First-principles data

Formula, Space group, Theory, E_form [eV/atom]
LiB4Se3, R-3, r2SCAN, -0.30